1. Ba-In-Bi compound Ba5In2Bi5 (C2/m): r2SCAN+rVV10 G 14.2 GPa, E-modulus 36.9 GPa, Poisson ratio (ν) 0.30, volumetric mass density 6.95 g/cm3, B 29.9 GPa, universal anisotropy factor AU 0.50
2. Ga2TeSeS (Cc): r2SCAN+rVV10 G 22.8 GPa, E-modulus 55.9 GPa, Poisson ratio (ν) 0.23, volumetric mass density 4.82 g/cm3, B 32.6 GPa, universal anisotropy factor AU 0.84